Computed values

DFT-PBEsol predicts that Ag_Pd in Cu2Hf2Pd (P4/mbm, #127) (1 in 6) has a near-Fermi-level density of states (DOS, window half-width ≈ 0.4 eV) of 0.780 states/eV per atom.

DFT-r2SCAN gives LiO2RbZn (C2/m, #12) a heat of formation of -1.68 eV atom⁻¹.

DFT (LDA) gives Cr3N6W2Zr (P312, #149) a near-Fermi-level density of states (DOS, window half-width ≈ 0.4 eV) of 0.593 states/eV per atom, a spin polarisation in the vicinity of the Fermi level of 5.31 % and a maximum local spin moment of 0.532 μB.

DFT-PBEsol predicts that Au2Ge2Np (Fmmm, #69) (remark: not the ground state) has a near-Fermi-level density of states (DOS, window half-width ≈ 0.4 eV) of 1.593 states/eV per atom, a spin polarisation in the vicinity of the Fermi level of 82.70 % and a maximum local spin moment of 3.881 μB.

DFT-PBEsol predicts that Pb_Sb (9-fold site) in CaCo6Sb4 (P-6m2, #187) (1 in 12) (remark: doubtful) has a total spin moment ms of the cell of 2.804 μB and a maximum local spin moment of 0.226 μB.

DFT-PBEsol gives NbW8 (I4/mmm, #139) a near-Fermi-level density of states (DOS, window half-width ≈ 0.2 eV) of 0.425 states/eV per atom, a VRH shear modulus G of 147.1 GPa, a VRH-averaged elastic modulus E of 380.5 GPa, a C11 of 526.4 GPa, a C12 of 198.2 GPa and a C13 of 194.9 GPa.

DFT-PBEsol predicts that the (001) surface plane of AgNi4S8 (F-43m, #216) (14.4 Å film) has a near-Fermi-level density of states (DOS, window half-width ≈ 0.2 eV) of 0.471 states/eV per atom.

DFT-r2SCAN gives a neutral F interstitial in Rb2KPdF6 (I4/m) (30-atom cell, from the pure elements) a defect formation energy of -1.28 eV.

HISS predicts that Al6CuNiRh4 (C2/m, #12) (remark: doubtful: the cells may differ in a second way, such as a distortion that only some of them made, so their differences needn't come from the stated change) has a near-Fermi-level density of states (DOS, window half-width ≈ 0.4 eV) of 0.234 states/eV per atom.

HSEsol predicts that the (100) surface plane of Pd5Sn (C2/m, #12) (4.1 Å film) has an electron work function of 4.50 eV.

r2SCAN+rVV10 gives Ga_Mg (4-fold site) in Mg3Nb6O11 (P-3m1, #164) (1 in 6) a substitution energy of 3.02 eV.

HSE03 gives In6Mg6Sr (C2/m, #12) a near-Fermi-level density of states (DOS, window half-width ≈ 0.4 eV) of 0.351 states/eV per atom.